Q: What does r2SCAN with spin–orbit coupling give for Fe(NO3)3·5H2O (No. 2)?
A: The orbital moments (spins along [0.05 0.99 1], Fe) is 0.014 μB and the orbital moments (spins along [1 −0.09 −0.18], Fe) is 0.013 μB.

Task: estimate the r2SCAN with spin–orbit coupling result for FeSb2Sc6 (No. 189).
Answer: orbital moments (spins along c, Fe) 0.043 μB and orbital moments (spins along a, Fe) 0.043 μB

Q: What does r2SCAN with spin–orbit coupling give for MnRuSi2 (Pmma)?
A: The orbital moments (spins along a, Mn) is 0.017 μB and the orbital moments (spins along c, Mn) is 0.019 μB.

Q: What does r2SCAN with spin–orbit coupling give for gamma-FeLiO2?
A: The orbital moments (spins along [112], Fe) is 0.018 μB and the orbital moments (spins along [1 1 −0.21], Fe) is 0.017 μB.

Q: What does r2SCAN with spin–orbit coupling give for CuGaMnRh (No. 216)?
A: The orbital moments (spins along [1 −1 1], Mn) is 0.016 μB, the orbital moments (spins along [1 −1 1], Rh) is 0.002 μB, the orbital moments (spins along [1 −1 1], Ga) is 0.001 μB, the orbital moments (spins along [110], Mn) is 0.019 μB, the orbital moments (spins along [110], Rh) is 0.010 μB and the orbital moments (spins along [110], Ga) is -0.002 μB.

Task: estimate the r2SCAN with spin–orbit coupling result for CrNaS4Sn (No. 6).
Answer: orbital moments (spins along [1 0 −0.30], Cr) -0.018 μB and orbital moments (spins along b, Cr) -0.017 μB

Task: estimate the r2SCAN with spin–orbit coupling result for MnSi3V12 (No. 47).
Answer: orbital moments (spins along b, Mn) 0.004 μB and orbital moments (spins along c, Mn) 0.004 μB

Task: estimate the r2SCAN with spin–orbit coupling result for Fe5Pt6Ga (Immm).
Answer: orbital moments (spins along b, Ga) -0.003 μB and orbital moments (spins along a, Ga) -0.007 μB